Calculated properties

Calculations on PtSrO3 (#182) (on the lattice of CaPtO3) with r2SCAN (remark: doubtful) yield an electron effective mass m* of 1.89 m0. With rSCAN, we obtain for B7P4Sb3 (R3m) (remark: doubtful: the gap is so narrow that the bands may be inverted) an electron effective mass m* of 0.36 m0. Calculations on C4Si (#160) (+2.4% uniaxial strain along [0001], other dimensions held) with GFN1-xTB (tight binding) yield an electron effective mass m* of 0.83 m0. With v2-sregTM, we obtain for Hg3AsCl2Br (Pm) an electron effective mass m* of 0.11 m0. With HSE06, we obtain for GaBr2 (digallium tetrabromide) (#8) an electron effective mass m* of 0.70 m0. Calculations on AlZn2SbO6 (R3) with HSE06 yield an electron effective mass m* of 0.29 m0. With r2SCAN, we obtain for VMgF6 (#8) (remark: doubtful) an electron effective mass m* of 6.77 m0. With r2SCAN+D3(BJ), we obtain for C2H6Cl5SeTa (#36) (+2% biaxial strain in the (001) plane) (remark: doubtful) an electron effective mass m* of 5.38 m0.